| compound | system | theory | result |
|---|---|---|---|
| silicon | silicon–antimony complex (Siᵢ–Sb_Si), charge 0, spin 1/2, about Cs symmetry, nucleus: Si with 4 Si at 2.35 to 2.41 Å, 3.21 Å from the atom with the most spin, mean of 2 alike | HSE06 hybrid DFT | net spin within the atom's Voronoi cell 0.026 electrons; PAW-sphere s spin population of the atom 0.008 electrons; net p-electron spin within the atom's projector augmented-wave sphere 0.005 electrons; d-projected spin magnetization within the atom's PAW sphere 0.001 electrons |
| beta-silicon carbide | carbon divacancy (VC–VC), 3C polytype, charge +1, spin 1/2, about Cs symmetry, nucleus: C with 4 Si at 1.87 to 2.02 Å, 3.43 Å from the atom with the most spin, mean of 2 alike | r²SCAN on HSE06 geometries | net spin within the atom's Voronoi cell 0.048 electrons |